Simulation summary

## AlRu [Pm-3m, #221], Co substituting for Al (Co(Al))
RPBE results
remark: it's magnetic in only some functionals
Co defect site moment along the supercell's total magnetic moment: 1.63 μB

## AlNi [Pm-3m, #221], Co substituting for Ni (Co(Ni))
RPBE results
remark: it's magnetic in only some functionals
Co defect site moment along the supercell's total magnetic moment: 0.00 μB

## AlIr [Pm-3m, #221], Co substituting for Al (Co(Al))
PBEsol results
Co defect site moment along the supercell's total magnetic moment: 1.61 μB